At the transition-state theory on r²SCAN+rVV10 level, the etch step (*O)2SiCl2 + Cl2(g) → (*O)SiCl3 + *OCl (Cl2 breaking the Si-O back bond; once the site has reacted with 1 HCl) on α-cristobalite SiO2(101) with 4.9 Cl per nm² (1.63 nm² cell) (remark: this method missed its lab check on barriers; a lower path may exist) shows a log10 of the rate of crossing the barrier in s⁻¹ (from the gas at 1 Torr, per free site, 25 °C) of -38.8, a log10 of the rate of crossing the barrier in s⁻¹ (from the gas at 1 Torr, per free site, 250 °C) of -21.3, a log10 of the rate of crossing the barrier in s⁻¹ (from the gas at 1 Torr, per free site, 600 °C) of -11.9, a log10 of the rate constant of crossing the barrier in s⁻¹ (from the adsorbed state, 25 °C) of -33.3, a log10 of the rate constant of crossing the barrier in s⁻¹ (from the adsorbed state, 250 °C) of -14.1 and a log10 of the rate constant of crossing the barrier in s⁻¹ (from the adsorbed state, 600 °C) of -3.9. At the transition-state theory on r²SCAN+rVV10 level, the etch step H2O2(g) → H2O (near the surface, with no covalent bond to it) + O (on the site's neighbour Si and a further Si), with the surface's Si-Si parted (the first reaction of H2O2 near the Si-Si back bond of (*Si)2(*SiH)SiH; biaxially strained by +2%) on H/Si(100)-(2×1) with H-Si-Si-H dimers (supercell cross-section 1.23 nm²) (remark: this method missed its lab check on barriers; another bond may react more easily) shows a log10 of the rate of crossing the barrier in s⁻¹ (from the gas at 1 Torr, per free site, 25 °C) of -3.9, a log10 of the rate of crossing the barrier in s⁻¹ (from the gas at 1 Torr, per free site, 250 °C) of -1.3, a log10 of the rate of crossing the barrier in s⁻¹ (from the gas at 1 Torr, per free site, 600 °C) of 0.4, a log10 of the rate constant of crossing the barrier in s⁻¹ (from the adsorbed state, 25 °C) of 1.1, a log10 of the rate constant of crossing the barrier in s⁻¹ (from the adsorbed state, 250 °C) of 5.6 and a log10 of the rate constant of crossing the barrier in s⁻¹ (from the adsorbed state, 600 °C) of 8.0.